Computed values

Within hybrid DFT (HSE06), the (10-10) surface of CaPtGe (P-62m) (6.1 Å film) is found to have a calculated VBM–CBM gap of 0.00 eV.
V2MnMo (P4/mmm) was studied in LDA (VWN), where its calculated VBM–CBM gap equals 0.00 eV.
Pt3Pd2Zn4 (11-20) (P-3m1) (8.5 Å slab) was studied in hybrid DFT (HSE06), where its calculated VBM–CBM gap equals 0.00 eV.
Within HSEsol, RhAsTe (100) (Pca2_1) (9.2 Å slab) is found to have a calculated VBM–CBM gap of 0.39 eV.
Ca6IrAg5 (100) (Cmmm) (7.6 Å slab) was studied in DFT (PBEsol), where its calculated VBM–CBM gap equals 0.00 eV.
RuNi2Cu2 (11-20) (R-3m) (7.7 Å slab) was studied in hybrid DFT (HSE06), where its calculated VBM–CBM gap equals 0.00 eV.
lanthanum yttriate (P-6m2) was studied in hybrid DFT (HSE06), where its calculated VBM–CBM gap equals 3.17 eV.
TiCoCu2 (Fmmm) was studied in PBEsol+DMFT, where its calculated VBM–CBM gap equals 0.00 eV.
A nanosheet of CrTe2I (C2/m) (1-layer) was studied in HSE06+D3(BJ), where its calculated VBM–CBM gap equals 1.39 eV.
A (10-11) thin film of Co2PtNi2 (thickness t ≈ 9 Å (ordered-cell indices)) was studied in TM, where its calculated VBM–CBM gap equals 0.00 eV.
The (100) surface of NaBTiO4 (I-4) (7.4 Å film) was studied in HISS, where its calculated VBM–CBM gap equals 2.99 eV.
A (110) thin film of Ru3PtGeSi3 (approximately 11 Å thick) was studied in HISS, where its calculated VBM–CBM gap equals 0.00 eV.